With HSE06 on r²SCAN geometries, we obtain for an O atom (neighbours Ga at 1.83 Å (which has 2 O), Zn at 1.87 Å (3 O), Zn at 1.98 Å (4 O); 2.76 Å from the defect) at an O vacancy holding one H (charge 0; as H on metal; the missing O was bonded to 2 Ga and 1 Zn; nearest metals Ga at 2.1 Å, Ga at 2.5 Å, Zn at 2.7 Å, Ga at 3.4 Å and In at 3.4 Å) in amorphous InGaZnO4 of low density (5.24 g/cm³) (remark: not checked against measurements; a learned potential made the glass; this form is never the stable one in HSE06) an isotropic ¹⁷O hyperfine coupling of -66.0 MHz, a principal ¹⁷O hyperfine value (smallest in size) of -48.0 MHz, a principal ¹⁷O hyperfine value (middle in size) of -49.0 MHz and a principal ¹⁷O hyperfine value (largest in size) of -102 MHz.
Calculations on an O atom (neighbours Zn at 1.93 Å (which has 4 O), Zn at 1.96 Å (3 O), Zn at 2.03 Å (4 O), Zn at 2.05 Å (4 O); 3.23 Å from the defect) at an O vacancy holding one H (charge 0; as H on metal; the missing O was bonded to 4 Zn; nearest metals Zn at 1.9 Å, Zn at 1.9 Å, Zn at 2.2 Å, Zn at 2.7 Å and Zn at 2.9 Å) in amorphous Ga-Zn mixed oxide with a molar Ga-to-Zn ratio of 1:5 with HSE06 on r²SCAN geometries (remark: not checked against measurements; a learned potential made the glass; it may ionize in a larger cell; this form is never the stable one in HSE06) yield an isotropic ¹⁷O hyperfine coupling of -46.2 MHz, a principal ¹⁷O hyperfine value (smallest in size) of -38.5 MHz, a principal ¹⁷O hyperfine value (middle in size) of -38.7 MHz and a principal ¹⁷O hyperfine value (largest in size) of -61.3 MHz.
With LAK on r²SCAN geometries, we obtain for an O atom (neighbours Ga at 1.87 Å (which has 4 O), Zn at 1.90 Å (3 O), In at 2.25 Å (6 O); 3.27 Å from the defect) at an O vacancy holding one H (charge 0; as H on metal; the missing O was bonded to 1 In, 1 Ga and 2 Zn; nearest metals In at 1.6 Å, Zn at 2.3 Å, Zn at 2.4 Å, Ga at 2.4 Å and Ga at 3.5 Å) in In-Ga-Zn oxide (amorphous, 1:1:2 metal atomic ratio) (remark: not checked against measurements; a learned potential made the glass; this form is never the stable one in HSE06) an isotropic ¹⁷O hyperfine coupling of -31.7 MHz, a principal ¹⁷O hyperfine value (smallest in size) of -20.2 MHz, a principal ¹⁷O hyperfine value (middle in size) of -20.7 MHz and a principal ¹⁷O hyperfine value (largest in size) of -54.1 MHz.
With HSE06 on r²SCAN geometries, we obtain for an O atom (neighbours Ga at 1.85 Å (which has 3 O), In at 2.04 Å (6 O), In at 2.28 Å (6 O); 3.04 Å from the defect) at an O vacancy holding one H (charge 0; as H on metal; the missing O was bonded to 2 In, 1 Ga and 1 Zn; nearest metals Zn at 1.9 Å, Ga at 2.0 Å, In at 2.5 Å, In at 3.0 Å and In at 3.6 Å) in amorphous In-Ga-Zn oxide (In:Ga:Zn = 3:2:1) (remark: not checked against measurements; a learned potential made the glass; it may ionize in a larger cell; this form is never the stable one in HSE06) an isotropic ¹⁷O hyperfine coupling of -70.5 MHz, a principal ¹⁷O hyperfine value (smallest in size) of -62.5 MHz, a principal ¹⁷O hyperfine value (middle in size) of -63.2 MHz and a principal ¹⁷O hyperfine value (largest in size) of -85.6 MHz.
With r2SCAN meta-GGA, we obtain for an O atom (neighbours Ga at 1.89 Å (which has 3 O), Ga at 1.91 Å (4 O), Ga at 1.92 Å (4 O); 3.58 Å from the defect) at an O vacancy holding one H (charge 0; as H on metal; the missing O was bonded to 4 Ga; nearest metals Ga at 1.7 Å, Ga at 2.2 Å, Ga at 2.2 Å, Ga at 2.3 Å and Ga at 3.4 Å) in amorphous Ga₂O₃ (a-Ga₂O₃) (remark: not checked against measurements; a learned potential made the glass; this form is never the stable one in HSE06) an isotropic ¹⁷O hyperfine coupling of -95.0 MHz, a principal ¹⁷O hyperfine value (smallest in size) of -83.0 MHz, a principal ¹⁷O hyperfine value (middle in size) of -83.0 MHz and a principal ¹⁷O hyperfine value (largest in size) of -118 MHz.
With r2SCAN meta-GGA, we obtain for an O atom (neighbours Ga at 1.87 Å (which has 4 O), Ga at 1.97 Å (4 O), In at 2.29 Å (5 O), In at 2.54 Å (6 O); 3.96 Å from the defect) at an O vacancy holding one H (charge 0; as H on metal; the missing O was bonded to 3 In and 1 Ga; nearest metals Ga at 1.7 Å, In at 2.2 Å, In at 2.7 Å, In at 2.8 Å and Ga at 3.5 Å) in amorphous In-Ga mixed oxide with a molar In-to-Ga ratio of 1:1 (remark: not checked against measurements; a learned potential made the glass; this form is never the stable one in HSE06) an isotropic ¹⁷O hyperfine coupling of -76.0 MHz, a principal ¹⁷O hyperfine value (smallest in size) of -63.0 MHz, a principal ¹⁷O hyperfine value (middle in size) of -63.0 MHz and a principal ¹⁷O hyperfine value (largest in size) of -102 MHz.
Calculations on an O atom (neighbours Ga at 1.85 Å (which has 4 O), Zn at 2.01 Å (4 O), Zn at 2.07 Å (5 O); 3.06 Å from the defect) at an O vacancy holding one H (charge 0; as H on metal; the missing O was bonded to 1 In, 1 Ga and 1 Zn; nearest metals Zn at 2.3 Å, Ga at 2.4 Å, In at 2.6 Å, Ga at 2.9 Å and Zn at 3.1 Å) in In-Ga-Zn oxide (amorphous, 1:4:1 metal atomic ratio) with LAK on r²SCAN geometries (remark: not checked against measurements; a learned potential made the glass; this form is never the stable one in HSE06) yield an isotropic ¹⁷O hyperfine coupling of -104 MHz, a principal ¹⁷O hyperfine value (smallest in size) of -85.0 MHz, a principal ¹⁷O hyperfine value (middle in size) of -86.0 MHz and a principal ¹⁷O hyperfine value (largest in size) of -140 MHz.